crystal  space group  system  functional  remark  result
gas-phase dissociation Sn(acac)⁺ → Sn⁺ + acac  -  acac: acetylacetonato  ωB97M-V//ωB97X-D3(BJ)  not checked against measurements  fragmentation energy at 0 K 4.98 eV
α-quartz SiO2  P3221, #154  H_i-Hf_Si pair, charge 0, spin 1/2, about C1 symmetry, nucleus: O with 1 Si at 1.60 Å and 1 Hf at 1.92 Å, 2.3 Å from the atom with the most spin  DD-PBE0 on HSE06 geometries  this charge is never the stable one  ¹⁷O A_iso -41.0 MHz; anisotropic ¹⁷O hyperfine coupling constant b (A∥ = a + 2b) -6.32 MHz; ¹⁷O quadrupolar coupling constant C_Q -2.97 MHz; atomic spin population (Voronoi partitioning) 0.036 electrons
otherwise uncovered Si(001)-2×1 surface, one As atom buried just below the reacting site  -  reaction H* + H* → H2(g) (recombinative desorption) at neighbouring atoms of two dimers in one row (Si-H and Si-H), slab model with a 2.36 nm² lateral cell  r²SCAN+rVV10  a bare dimer is flat rather than buckled in some state; its electronic state is in doubt  E_ZPE(TS) − E_ZPE(initial state) -0.09 eV
C  Fd-3m  vacancy of C next to interstitial H, charge -1, spin 1, about C3v symmetry  r²SCAN on HSE06 geometries  -  net spin magnetization summed over all C sites 1.92 electrons; net spin magnetization summed over all H sites 0.09 electrons
gas-phase dissociation Ni(EtCp)F⁺ → Ni(EtCp) + F⁺  -  -  ωB97M-V//ωB97X-D3(BJ)  not checked against measurements; spin-contaminated  fragmentation energy at 0 K 14.40 eV
iPrOH adsorbed on hydroxylated hexagonal La2O3(0001), with 10.0 OH per nm²  -  non-dissociative adsorption, θ = 0.83 nm⁻²  r²SCAN+rVV10  one of several forms of this termination; the surface is metastable, as it has a lower form  surface preparation energy (distortion to the adsorption geometry) 0.29 eV; ΔE_def of the adsorbate 0.29 eV; interaction energy between the distorted adsorbate and distorted surface -1.77 eV; nonlocal correlation contribution to the adsorption energy (dispersion) -0.31 eV
Br-substituted a-InGaZnO4 (initially bare, 1.7 O nm⁻² replaced, 2 Br for each)  -  reaction O(surface) + Br2(g) → 2 Br(surface) + 1/2 O2(g), periodic surface cell, 1.16 nm² in area  rev-vdW-DF2//r²SCAN+rVV10  not checked against measurements; one patch of a glass that a learned potential made  average reaction energy from zero to this coverage -1.32 eV
gas-phase reaction NbCl5 + HI → NbCl4I + HCl  -  -  PW6B95-D3(BJ)//ωB97X-D3(BJ)  the same calculation in ωB97M-V missed its lab check on activation energies  enthalpy of activation at 298 K (singlet pathway, from separated reactants) 20.8 kJ mol⁻¹
reaction Ru(C2H5)Cp(CO)2* → Ru(C2H5)(CO)2* + (Cp)* on Ru(0001)  -  -  r²SCAN+rVV10//rev-vdW-DF2  this method puts whole depositions too far uphill  reaction energy relative to isolated adsorbed species, without coadsorbate interactions -1.32 eV
gaseous MoH2F⁻  -  quintet, anion of: fluorodihydridomolybdenum  ωB97X-D3(BJ)  -  Hirshfeld charge of the molybdenum atom -0.01 e; Hirshfeld charge q(H) per atom -0.27 e; Hirshfeld charge of the fluorine atom -0.46 e; Hirshfeld spin on Mo 3.81; Hirshfeld atomic spin population of each H 0.05; Hirshfeld spin on F 0.08
amorphous Al2O3 surface with an OH density of 7.2 nm⁻²  -  MoCl5 adsorbed on a full inhibitor layer of aniline (bound by aniline + OH* → C6H6N* + H2O; 4.5 per nm²), less one molecule per cell,, 1.11 nm² of surface per supercell  optB88-vdW//r²SCAN+rVV10  not checked against measurements; one patch of a glass that a learned potential made; the adsorbed precursor has a lower state, perhaps behind a barrier; the slab has a lower form  adsorption energy of the intact molecule, negative when bound -0.85 eV
the reaction cyclo[CCHCCHCH]* → CHCCHCHC* on N-terminated ε-TaN(10-11)  -  -  harmonic transition-state theory on RPBE//rev-vdW-DF2  -  decadic logarithm of the forward rate coefficient in s⁻¹ at 200 °C 2.1; decadic logarithm of the forward rate coefficient in s⁻¹ at 300 °C 4.2; decadic logarithm of the forward rate coefficient in s⁻¹ at 400 °C 5.6; log10 of the reverse rate coefficient in s⁻¹ at 300 °C -0.4